{"compound": "BaBiGaO4", "space_group": "P21/m", "method": "DFT-r2SCAN", "rms displacement along one axis at 298 K (Ba) [Å]": 0.115, "rms displacement along one axis at 298 K (Bi) [Å]": 0.115, "rms displacement along one axis at 298 K (Ga) [Å]": 0.106, "rms displacement along one axis at 298 K (O) [Å]": 0.145}
{"compound": "La3SiN4F", "space_group": "Pnma", "system": "holes", "method": "r2SCAN + spin-orbit coupling", "Seebeck coefficient at 600 K (doping 1e+18 per cm³) [μV/K]": 715, "Seebeck coefficient at 600 K (doping 1e+19 per cm³) [μV/K]": 517, "Seebeck coefficient at 600 K (doping 1e+20 per cm³) [μV/K]": 318, "Seebeck coefficient at 600 K (doping 1e+21 per cm³) [μV/K]": 119}